Pb4SSeTe2 [C2/m], (010) surface, 11.0 Å film; DFT-PBEsol; electron affinity (EA): 4.33 eV